Simulation summary

- La2PdAu2 (C2/m): r²SCAN enthalpy of formation -0.90 eV atom⁻¹